First-principles data

- ZrAs2 (P4/nmm, no. 129): r²SCAN lowest principal value of ρe-ph at 300 K from the r2SCAN functional 17.81 uOhm cm, ρ_max/ρ_min over crystal directions in r2SCAN 5.61, electrical resistivity due to phonon scattering at 77 K, calculated with Ziman's formula and the r2SCAN functional 3.74 uOhm cm, r2SCAN relative temperature coefficient of the electron-phonon resistivity, d(ln ρ)/dT, at 300 K 0.362 % per K, τ_Drude (300 K, r2SCAN) 7.2 fs, unscreened plasma frequency ωp from the r²SCAN functional 5.27 eV
- LiPO2F2 (C2/m): r²SCAN calculated density 2.00 g/cm³, ΔE vs. competing phases -18 meV/atom, cohesion energy 4.77 eV atom⁻¹
- KBiF4 (Pmmn, no. 59): HSE theoretical electronic band gap 6.47 eV
- LuThRh6 (Fm-3m, no. 225): GGA-PBEsol mean atomic volume 16.1 A^3/atom
- MnPtBr6 (R-3, no. 148): r2SCAN+U+rVV10 average electron effective mass 2.23 m0
- La2NBr (P63/mmc, no. 194): r²SCAN mean atomic volume 23.5 A^3/atom
- KCaBi (Pnma, no. 62): r²SCAN formation energy from the elements -0.88 eV atom⁻¹
- Y3Tc (Pnma): GGA-PBEsol PBEsol orientation-averaged coefficient of linear thermal expansion α at 300 K in the full quasiharmonic approximation 8.9 10⁻⁶/K, fraction of the positive thermal expansion canceled by negative-Grüneisen modes at 300 K (PBEsol) 0.0 %
- Mo3P5 (P-6m2): PBEsol, quasi-harmonic to first order PBEsol coefficient of linear thermal expansion (CLTE) at 300 K, averaged over the three axes 4.6 10⁻⁶/K, average αL (PBEsol, 300–1000 K) 5.3 10⁻⁶/K, PBEsol Grüneisen parameter γ at 300 K 0.99, isochoric thermal pressure coefficient at 300 K calculated with the PBEsol functional 2.18 MPa/K
- Na2PdH6 (Fm-3m, no. 225), temperature: 300, doping: 20: a relaxation time of 10 fs in r2SCAN with spin-orbit coupling maximum n-type power factor at 300 K (τ = 10 fs) 8.3 μW/(cm K²), maximum p-type power factor at 300 K (τ = 10 fs) 60.2 μW/(cm K²)
- MgNiGe (P4/nmm): GGA-PBEsol ρ(300 K) 15.4 uOhm cm
- HfOS (P213, no. 198): r²SCAN mean atomic volume 15.3 A^3/atom
- Mg2Pt (I4/mcm): GGA-PBEsol smallest principal value of the phonon-limited resistivity tensor at 300 K 7.06 uOhm cm, maximum-to-minimum directional resistivity ratio 1.74, resistivity due to phonon scattering at 77 K, calculated with Ziman's formula 1.26 uOhm cm, temperature coefficient of resistivity (TCR) due to electron-phonon scattering at 300 K 0.37 % per K, Drude transport lifetime τtr at T = 300 K 24.8 fs, unscreened plasma energy ħω_p calculated with the PBEsol functional 4.90 eV
- CaPtH6 (F-43m, no. 216): r²SCAN magnetic moment per atom 0.00 Bohr magnetons per atom
- InGaSe2 (R3m, no. 160): r2SCAN+rVV10 calculated density 5.30 g/cm³, ΔE vs. competing phases 28 meV/atom, cohesion energy 3.41 eV atom⁻¹
- Zr2Ta3Al (R-3c): r²SCAN formation energy from the elements -0.10 eV atom⁻¹